Simulation summary

Au_Al in rhombohedral aluminium trifluoride was studied in DFT-HSE06 (remark: this charge state isn't settled), where its distance between Au and its nearest neighbor F in the -1 charge state equals 2.09 Å, its Au off-site displacement, q = -1 equals 0.00 Å, its distance between Au and its nearest neighbor F in the -2 charge state equals 2.12 Å, its Au off-site displacement, q = -2 equals 0.72 Å, its distance between Au and its nearest neighbor Al in the -4 charge state equals 2.27 Å and its Au off-site displacement, q = -4 equals 1.49 Å.